## SiO2(101) (α-cristobalite, single SiOH: 4.9 nm⁻²), N atom (in C12H29HfN3; bonded to 2 C and Hf; N-C 1.46 Å, N-Hf 2.02 Å; one of 2 alike) of the adsorbed product of the step O-Hf(NEt2)3* + H → O-Hf(NEt2)2(NEtCHMe)* + H2 (earlier: Hf(NEt2)4 binds at O-H and loses NEt2 as HNEt2), surface concentration Γ = 0.61 nm⁻²
PBEsol ΔSCF on r2SCAN+rVV10 geometries results
remark: not checked against measurements; the product may have lower forms
core-level N 1s binding-energy shift (relative to N bonded to 2 C and Hf in gaseous Hf(NEt2)4): 0.18 eV

## NH2/NH-terminated a-Si3N4 (4.3 NH2 nm⁻², 4.3 NH nm⁻²), N atom (in C6H18HfN3; bonded to 2 C and Hf; N-C 1.45 Å, N-Hf 2.07 Å) of the adsorbed product of the step N-H* + Hf(NMe2)4 → N-Hf(NMe2)3* + HNMe2, surface concentration Γ = 0.86 nm⁻²
PBEsol ΔSCF on r2SCAN+rVV10 geometries results
remark: not checked against measurements; one small patch, and a learned potential made the glass; the surface is metastable, as it has a lower form; the product may have lower forms
core-level N 1s binding-energy shift (relative to N bonded to 2 C and Hf in gaseous Hf(NMe2)4): -1.07 eV